DFT results

Q: What does rev-vdW-DF2 give for cyclo[C(CH3)(O)CHCHCHCH]* dissociating to (MeCp)* + O* on rhodium(100) (remark: not checked against measurements)?
A: The reaction energy with each species adsorbed separately is -0.72 eV.

Q: What does RPBE//rev-vdW-DF2 give for the reaction SiH3OC(CH3)(CHC(CH3)(O))* → SiH2OC(CH3)(CHC(CH3)(O))* + H* on Ir(100) (remark: not checked against measurements; a lower, chelated state may have been missed)?
A: The reaction energy with each species adsorbed separately is -1.90 eV.